Calculated properties

formula, symmetry, theory, result
MnInCr4Se8, "F-43m, no. 216", r²SCAN, ω_max 270 cm-1; first moment of the normalized phonon density of states 164 cm-1; first-moment Debye temperature 315 K; largest phonon band gap 8 cm-1; ZPVE 30.6 meV/atom; specific heat cv at 298 K 0.326 kJ/(kg K)
Ca2TaWO6, "P21/c, no. 14", r2SCAN+U, ω_max 797 cm-1; first moment of the normalized phonon density of states 332 cm-1; first-moment Debye temperature 638 K; largest phonon band gap 61 cm-1; ZPVE 61.8 meV/atom; specific heat cv at 298 K 0.364 kJ/(kg K)
Rb2MnBr4, "I4/mmm, no. 139", r2SCAN+U+rVV10, ω_max 214 cm-1; highest LO phonon frequency at Γ 214 cm-1; first moment of the normalized phonon density of states 87 cm-1; first-moment Debye temperature 168 K; largest phonon band gap 0 cm-1; ZPVE 16.3 meV/atom
BaSO4, Pnma, r²SCAN, ω_max 1236 cm-1; highest LO phonon frequency at Γ 1236 cm-1; first moment of the normalized phonon density of states 457 cm-1; first-moment Debye temperature 877 K; largest phonon band gap 338 cm-1; ZPVE 85.0 meV/atom
C4H6O6Zn, P21/c, r2SCAN+rVV10, ω_max 3219 cm-1; highest LO phonon frequency at Γ 3218 cm-1; first moment of the normalized phonon density of states 979 cm-1; first-moment Debye temperature 1878 K; largest phonon band gap 1195 cm-1; ZPVE 182.1 meV/atom
SrVO2(PO4), "P21/c, no. 14", r²SCAN, ω_max 1168 cm-1; highest LO phonon frequency at Γ 1168 cm-1; first moment of the normalized phonon density of states 452 cm-1; first-moment Debye temperature 868 K; largest phonon band gap 156 cm-1; ZPVE 84.1 meV/atom
rock-salt YSe, "Fm-3m, no. 225", r²SCAN, ω_max 206 cm-1; first moment of the normalized phonon density of states 136 cm-1; first-moment Debye temperature 260 K; largest phonon band gap 37 cm-1; ZPVE 25.2 meV/atom; specific heat cv at 298 K 0.285 kJ/(kg K)
MgP2, Pna21, r²SCAN, ω_max 471 cm-1; first moment of the normalized phonon density of states 272 cm-1; first-moment Debye temperature 522 K; largest phonon band gap 40 cm-1; ZPVE 50.6 meV/atom; specific heat cv at 298 K 0.737 kJ/(kg K)